First-principles data

crystal, space group, case, functional, result
1T-hafnium ditelluride, P-3m1, "As_Te center, 1 in 18", r2SCAN+SOC, density of states within about 0.4 eV of the Fermi level 0.173 states/eV per atom
BaSr4Ca8, C2/m, -, HSE06 hybrid DFT, density of states within about 0.4 eV of the Fermi level 0.933 states/eV per atom
Ni6In2C, Fm-3m, "neutral In vacancy, 36-atom cell", DFT (PBEsol), density of states within about 0.4 eV of the Fermi level 0.504 states/eV per atom
Ti6NO2, P-31m, "V_O× center, 27-atom cell", SCAN+rVV10, density of states within about 0.4 eV of the Fermi level 0.629 states/eV per atom
CaMg4Rh, Pmma, "neutral Ca vacancy, 48-atom cell", HSE06 hybrid DFT, density of states within about 0.4 eV of the Fermi level 0.442 states/eV per atom
ordered Hf0.2Zr0.6Ti0.2N, I4mm, "F_N center (next to 4 Hf and 2 Zr), 1 in 25", BEEF-vdW, density of states within about 0.4 eV of the Fermi level 0.396 states/eV per atom
Ti3TaWC5, R3m, -, HISS, density of states within about 0.4 eV of the Fermi level 0.211 states/eV per atom
La2Cr2C3, C2/m, -, vdW-DF-cx, density of states within about 0.4 eV of the Fermi level 0.703 states/eV per atom
RhNiSi2, P4mm, "Cu_Ni center, 1 in 8", DFT (PBEsol), density of states within about 0.4 eV of the Fermi level 0.342 states/eV per atom
NbSe4, C2/c, "Zr_Nb center, 1 in 6", DFT (PBEsol), density of states within about 0.4 eV of the Fermi level 0.242 states/eV per atom
SrCa2Pt8Pd, C2/m, "neutral Pd-on-Pt antisite (7-fold site), 36-atom cell", r2SCAN meta-GGA, density of states within about 0.4 eV of the Fermi level 0.572 states/eV per atom
Ir4Ni5, I4/mmm, "V_Ni× center (next to 8 Ir and 4 Ni), 27-atom cell", r2SCAN+rVV10, density of states within about 0.4 eV of the Fermi level 1.333 states/eV per atom
Zr6FeSb2, P31m, "Hf_Zr center (14-fold site), 1 in 18", HSE06 hybrid DFT, density of states within about 0.4 eV of the Fermi level 0.668 states/eV per atom
Fe3AlSi2, P6/mmm, -, HISS, density of states within about 0.4 eV of the Fermi level 0.205 states/eV per atom; spin polarisation near the Fermi level -21.76 %; largest spin moment on one atom 2.446 μB
Sc3Cu2Ga3, Cmcm, "Lu_Sc center (next to 4 Cu, 7 Ga and 4 Sc), 1 in 18", r2SCAN meta-GGA, density of states within about 0.4 eV of the Fermi level 0.558 states/eV per atom
InGa3AsSb3, R3m, -, HSE06 hybrid DFT, density of states within about 0.4 eV of the Fermi level 0.037 states/eV per atom
La2Co, R-3m, -, r2SCAN meta-GGA, density of states within about 0.4 eV of the Fermi level 0.877 states/eV per atom
Ti2Ni, Fd-3m, "Sn_Ni center, 1 in 8", r2SCAN+rVV10, density of states within about 0.4 eV of the Fermi level 1.167 states/eV per atom
Mn5FeCo6, Cmmm, -, r2SCAN meta-GGA, density of states within about 0.4 eV of the Fermi level 0.731 states/eV per atom; spin polarisation near the Fermi level 58.99 %; largest spin moment on one atom 3.118 μB
CaRhFeAs2, F222, -, optB86b-vdW, density of states within about 0.4 eV of the Fermi level 0.636 states/eV per atom
WInO4, Pmmm, -, DFT (PBEsol), density of states within about 0.4 eV of the Fermi level 0.271 states/eV per atom
La2Pd4Ge3As, P4mm, "neutral Pd vacancy (next to 2 As and 2 Ge), 30-atom cell", r2SCAN meta-GGA, density of states within about 0.4 eV of the Fermi level 0.489 states/eV per atom
nickel aluminate, I4_1/amd, -, WC, density of states within about 0.4 eV of the Fermi level 0.432 states/eV per atom; spin polarisation near the Fermi level -99.98 %; largest spin moment on one atom 1.591 μB
V2W6Sn, Immm, -, DFT (PBEsol), density of states within about 0.4 eV of the Fermi level 0.712 states/eV per atom; energy of mixing from V8Sn and W8Sn in the I4/mmm structure 18.93 meV/atom